Simulation summary

slab model of the orthorhombic Pca21 Hf0.5Zr0.5O2 (110) surface (free-standing, 8 cation layers), polar axis: c, ordering: alternate Hf and Zr planes, adsorbate loading per face: 1 H2O per 37 Å²
functional: r2SCAN+rVV10
remark: not checked against measurements; sensitive to the arrangement of H; the k-mesh can miss a band edge
electron affinity measured from the bulk E_C to the mean of the two surface vacuum levels: 1.85 eV

a free-standing (100) film of 8 cation layers cut from non-polar orthorhombic (Pbcn) HfO2, indexed on a 4.9 × 5.7 × 5.2 Å cell, bare
functional: r2SCAN+rVV10
remark: not checked against measurements; the k-mesh can miss a band edge
electron affinity measured from the bulk E_C to the mean of the two surface vacuum levels: 2.76 eV

a free-standing (112) film of 6 cation layers cut from anatase (I41/amd) TiO2, at -2% biaxial strain, bare
functional: one-shot HSE06 on r2SCAN+rVV10 orbitals and geometries
remark: not checked against measurements; one-shot gaps come out too wide in this compound; the k-mesh can miss a band edge
electron affinity measured from the bulk E_C to the mean of the two surface vacuum levels: 4.81 eV

(111)-cut slab of cubic ZrO2 (P-43m) with 5 cationic layers and vacuum on both sides, at +3% biaxial strain, bare, held to its symmetry
functional: r2SCAN+rVV10
remark: not checked against measurements; keeps its phase only while its symmetry is held; the k-mesh can miss a band edge
EA (bulk band edge, positive polar face): 2.88 eV
bulk-referenced electron affinity (negative polarization face): 2.80 eV

a free-standing (100) film of 8 cation layers cut from rock salt (Fm-3m) MgO, 2×2 cell, with 1 × (O replaced by 2 F) on each face per 35 Å² cell
functional: r2SCAN+rVV10
remark: not checked against measurements; the k-mesh can miss a band edge
electron affinity measured from the bulk E_C to the mean of the two surface vacuum levels: 1.28 eV

(100)-cut slab of alpha-PbO2-type GeO2 (Pbcn) with 6 cationic layers and vacuum on both sides, indexing cell: 4.3 × 5.3 × 4.8 Å, adsorbates: none
functional: r2SCAN+rVV10
remark: not checked against measurements; the k-mesh can miss a band edge
electron affinity measured from the bulk E_C to the mean of the two surface vacuum levels: 6.49 eV